Simulation summary

Ca3PtGa3Sn2 [P31m, trigonal]
functional: DFT-PBEsol
density of states within about 0.4 eV of the Fermi energy: 0.380 states/eV per atom

TaMn4Rh [F-43m, cubic], Ti_Mn defect, 1 of 16 replaced
functional: HISS
remark: doubtful: the cell isn't fully relaxed
density of states within about 0.4 eV of the Fermi energy: 0.491 states/eV per atom

Fe5Ni6Si [C2/m, monoclinic], neutral V_Fe defect (next to 3 Fe, 8 Ni and 1 Si), supercell size: 24 atoms
functional: DFT-r2SCAN
density of states within about 0.4 eV of the Fermi energy: 0.629 states/eV per atom
degree of spin polarisation around E_F: -48.88 %
total spin magnetic moment of the cell: 33.3 μB
largest atomic spin magnetic moment: 3.175 μB

ScPdAuZn [F-43m, cubic]
functional: DFT (LDA)
density of states within about 0.4 eV of the Fermi energy: 0.491 states/eV per atom

uranium oxysulphide (UOS) [P4/nmm, tetragonal]
functional: DFT-HSE06
remark: doubtful
density of states within about 0.4 eV of the Fermi energy: 0.023 states/eV per atom
degree of spin polarisation around E_F: 99.49 %

Ta3WSe8, neutral V_Se defect (site 3 of 4) in a sheet, supercell size: 36 atoms
functional: r2SCAN+SOC
density of states within about 0.4 eV of the Fermi energy: 0.391 states/eV per atom

CrZn6 [I4/mmm, tetragonal]
functional: r2SCAN+rVV10
density of states within about 0.4 eV of the Fermi energy: 0.340 states/eV per atom
largest atomic spin magnetic moment: 2.955 μB

Sr2Pd4Zn5 [Fmmm, orthorhombic], Mg_Zn defect (site 3 of 3), 1 of 15 replaced
functional: HISS
density of states within about 0.4 eV of the Fermi energy: 0.290 states/eV per atom